Computed values

optB86b-vdW predicts that rhombohedral K3AuC4N4 in R3c (remark: doubtful: it includes the strain energy of another functional's geometry) has an E_form of -0.23 eV per atom.